Computed values

Si(100)-(2×1) passivated with one Cl per dimer atom (two per dimer), etch step Cl(g) → Cl (on its neighbour Si), with the surface's Ge-Si (the named bond) parted (the first reaction of Cl• near the Ge-Si dimer bond of (*Si)2(*SiCl)GeCl; Ge in place of the reacting Si atom), cell area 1.18 nm² by r2SCAN+rVV10 (remark: its electronic state is in doubt; the etchant has already bound at the start; the saddle may be that of another motion) → Si-Cl separation at the saddle point (bond formed in the reaction) 2.51 angstrom, lower bound on ν‡, the imaginary frequency at the saddle point 173 1/cm
W(110) (clean surface), reaction SiMe2Cl2 → SiC2H6* + Cl* + Cl* (in which further bonds part too; SiMe2Cl2 = dichlorodimethylsilane), supercell area of 1.13 nm² by r2SCAN+rVV10 → d_TS(Si–Cl) of the bond cleaved in the reaction 2.16 angstrom, lower bound on the magnitude of the imaginary vibrational frequency at the transition state 168 1/cm, ZPE contribution to the energy of the transition state measured from the separated reactants -0.02 eV
H/4H-SiC(0001) (one H on every first-layer Si), reaction Si-H* + HfCl4 → Si-Cl* + HfHCl3, supercell area of 0.98 nm² by r2SCAN+rVV10 (remark: on the hexagonally stacked one of this polytype's two terraces) → d_TS(Si–Cl) of the bond formed in the reaction 2.60 angstrom, d_TS(Hf–H) of the bond formed in the reaction 2.01 angstrom, d_TS(Si–H) of the bond cleaved in the reaction 1.68 angstrom, d_TS(Hf–Cl) of the bond cleaved in the reaction 2.49 angstrom, lower bound on the magnitude of the imaginary vibrational frequency at the transition state 85 1/cm, ZPE contribution to the energy of the transition state measured from the separated reactants -0.01 eV
β-Si3N4(0001) with 6.0 NH2 and 6.0 NH per nm², etch step (*N)2SiF2 + HCl(g) → (*N)SiClF2 + *NH (HCl breaking the Si-N back bond; once the site has reacted with 1 HF; the site also has a dative bond to *NH2), 1.50 nm² cell by r2SCAN+rVV10 → Si-Cl separation at the saddle point (bond formed in the reaction) 2.61 angstrom, N-H separation at the saddle point (bond formed in the reaction) 1.72 angstrom, r(Cl-H) at the TS, bond broken 1.40 angstrom, r(Si-N) at the TS, bond broken 1.97 angstrom, lower bound on ν‡, the imaginary frequency at the saddle point 282 1/cm
amorphous SiO2 with 1.4 free OH per nm², etch step (*O)3Si(OH) + HCl(g) → (*O)2SiCl(OH) + *OH (HCl breaking the Si-O back bond), at the Si that starts bonded to O at 1.62, O at 1.64, O at 1.64 and O at 1.66 Å, whose 1.66 Å bond breaks, 1.45 nm² cell by r2SCAN+rVV10 (remark: one patch of a glass that a learned potential made; one site of one small amorphous model; other bonds change too; the surface is metastable, as it has a lower form) → Si-Cl distance at the transition state (a bond that the reaction forms) 2.61 Å, O-H distance at the transition state (a bond that the reaction forms) 1.02 Å, scissile Cl–H bond length in the transition structure 1.83 angstrom, scissile Si–O bond length in the transition structure 2.03 angstrom
Si0.5Ge0.5(100)-(2×1), with one Cl on each dimer atom, etch step (*Ge)(*GeCl)(*Si)SiCl + HCl(g) → (*Ge)(*Si)SiCl2 + *GeHCl (HCl breaking the Si-Ge dimer bond), 1.22 nm² cell by r2SCAN+rVV10 (remark: one random arrangement of the alloy) → Si-Cl separation at the saddle point (bond formed in the reaction) 2.32 angstrom, Ge-H separation at the saddle point (bond formed in the reaction) 1.96 angstrom, r(Cl-H) at the TS, bond broken 1.42 angstrom, r(Si-Ge) at the TS, bond broken 3.00 angstrom, lower bound on ν‡, the imaginary frequency at the saddle point 771 1/cm